First-principles data

hexagonal AuSn(101̄1) covered by tetragonal BaNb₇O₉(001)
functional: r²SCAN+rVV10
work of separation: 1.10 J/m²
shortest distance across: 2.20 Å
contact potential: -3.43 eV

hexagonal Si₃N₄(0001) covered by trigonal CaI₂(0001)
functional: r²SCAN+rVV10
work of separation: 0.435 J/m²
shortest distance across: 2.94 Å
interface dipole: -1.74 eV

F-43m AlSb(110) on I41/amd HfSiO4(100)
functional: r²SCAN+rVV10
work of separation: 1.06 J/m²
shortest distance across: 1.84 Å
interface dipole: 0.618 eV

orthorhombic SrBi₂Ta₂O₉(100) covered by cubic HoS(100)
functional: r²SCAN+rVV10
remark: this method failed a lab check: work of separation
work of separation: 2.71 J/m²